First-principles data

[HSE06 on r2SCAN geometries] melt-quenched amorphous InGaZnO4 (quench rate 270 K/ps), O atom (bonded to 2 In, 1 Ga and 1 Zn; to 1 In, 1 Ga and 2 Zn without the defect; 3.54 Å from the defect) at an O vacancy (charge +2; the missing O was bonded to 2 In and 2 Zn; nearest metals In at 2.2 Å, In at 2.4 Å, Zn at 2.7 Å, Zn at 2.9 Å and Zn at 3.1 Å) (remark: such values missed their lab check; a learned potential made the glass): quadrupole coupling C_Q of ¹⁷O = -2.28 MHz
[HSE06 on r2SCAN geometries] amorphous oxide with a metal composition of In:Ga:Zn = 1:1:4, O atom (bonded to 1 In, 1 Ga and 1 Zn; 2.98 Å from the defect) at an O vacancy holding one H (charge -1; as H on metal; the missing O was bonded to 1 Ga and 2 Zn; nearest metals Ga at 1.9 Å, Zn at 2.0 Å, Zn at 2.5 Å, Zn at 3.5 Å and Zn at 3.6 Å) (remark: such values missed their lab check; a learned potential made the glass; metals trap two of the electrons, and in HSE06 such forms are almost never as stable as charge +1; includes a lasting rearrangement of the glass): quadrupole coupling C_Q of ¹⁷O = -4.27 MHz